First-principles data

r²SCAN gives HfRhGe in No. 189 an occupation n_4p per Ge atom of 3.0 and a centre of gravity of the occupied Ge 4p states with respect to the Fermi energy of -3.93 eV. r²SCAN gives CoRh2Pt in No. 123 a DOS at the Fermi level (SOC included) of 0.80 per eV per atom and a cohesive energy E_c including the spin-orbit interaction of 5.13 eV atom⁻¹. r2SCAN+rVV10 predicts that UTe2Br2 in No. 12 has an effective mass of electrons of 0.85 m_e. r²SCAN predicts that Mg6AlSn in No. 123 has an enthalpy of formation of -0.07 eV atom⁻¹.